Calculated properties

crystal; space group; system; method; result
Pb2BiNbO6; P4/mmm; -; DFT (PBE); electronic density of states near the Fermi level (within about 0.2 eV) 0.186 states/eV per atom
NiSi2; Fm-3m; -; WC; "electronic density of states near the Fermi level (within about 0.2 eV) 0.297 states/eV per atom; average band velocity magnitude at E_F 6.676 10⁵ m/s"
bismuth nickel oxide BiNiO3; P4mm; -; DFT-LDA; electronic density of states near the Fermi level (within about 0.2 eV) 0.356 states/eV per atom
iron nickel boride FeNiB2; Amm2; -; DFT (PBE); "electronic density of states near the Fermi level (within about 0.2 eV) 0.389 states/eV per atom; average band velocity magnitude at E_F 3.453 10⁵ m/s; spin polarization near the Fermi level 9.07 %; largest local spin magnetic moment μ_spin 1.189 μB"
InSb; Pmmn; -2.25% uniaxial strain along [100]; DFT (PBE); electronic density of states near the Fermi level (within about 0.2 eV) 0.412 states/eV per atom
ordered Ta0.8Nb0.2N; P-6m2; -; r2SCAN meta-GGA; electronic density of states near the Fermi level (within about 0.2 eV) 0.030 states/eV per atom
hafnium tantalum boride HfTaB2; P4/mmm; lattice fixed to that of HfTaC2; rev-vdW-DF2; "electronic density of states near the Fermi level (within about 0.2 eV) 0.286 states/eV per atom; average band velocity magnitude at E_F 8.266 10⁵ m/s"
simple cubic Sn; -; -; revPBE; "electronic density of states near the Fermi level (within about 0.2 eV) 0.541 states/eV per atom; average band velocity magnitude at E_F 13.63 10⁵ m/s"
Cd2TeS; P4/mmm; -; DFT (PBE); "electronic density of states near the Fermi level (within about 0.2 eV) 0.225 states/eV per atom; average band velocity magnitude at E_F 4.907 10⁵ m/s; arithmetic mean of the Voigt and Reuss shear moduli 26.60 GPa; E_Hill 69.01 GPa; elastic stiffness constant C11 90.28 GPa; elastic stiffness constant C12 45.74 GPa"
hexagonal close-packed Zr; -; -; LAK; electronic density of states near the Fermi level (within about 0.2 eV) 0.750 states/eV per atom
CaCu5; P6/mmm; -; RPBE; electronic density of states near the Fermi level (within about 0.2 eV) 0.417 states/eV per atom
W4MoN5; P-6m2; +1% uniaxial strain along [0001]; revPBE; electronic density of states near the Fermi level (within about 0.2 eV) 0.569 states/eV per atom